Simulation summary

HSE06 predicts that Cs3Zn2F7 in I4/mmm, #139 has a calculated band gap of 6.67 eV.

r²SCAN gives Bi2MgO5 in Pbca a calculated band gap of 0.97 eV.